DFT results

Crystal & Symmetry & System & Method & Remark & E$_{surf}$ [J/m2] \\
\hline
FeMoGe$_2$ (001) & No. 4 & d$_{slab}$ = 9.8 Å & DFT (PBE) & - & 1.82 \\
rock-salt indium nitride (001) & No. 225 & d$_{slab}$ = 4.6 Å & WC & doubtful: it includes the strain energy of another functional's geometry & 0.92 \\
Ta$_2$VN$_3$ (10$\bar{1}$1) & No. 189 & d$_{slab}$ = 4.8 Å & r2SCAN meta-GGA & doubtful: it includes the strain energy of another functional's geometry & 2.41 \\
wurtzite ZnO & P63mc & (10-10) surface, 8.5 Å film & PBE+D3 & doubtful: it includes the strain energy of another functional's geometry & 1.14 \\
Nb$_2$RhGa (110) & No. 47 & d$_{slab}$ = 11.6 Å & PW91 & doubtful: it includes the strain energy of another functional's geometry & 1.63 \\
KF (potassium fluoride) & No. 225 & (001)-oriented surface, d$_{slab}$ = 13.5 Å & WC & doubtful: it includes the strain energy of another functional's geometry & 0.19 \\
KCu$_3$S$_2$ (100) & No. 12 & d$_{slab}$ = 13.2 Å & PET-OMAD-S (machine-learned potential) & - & 0.43 \\
Rh$_3$Si$_2$ (0001) & No. 164 & d$_{slab}$ = 10.1 Å & PET-OMat-S (machine-learned potential) & - & 1.66 \\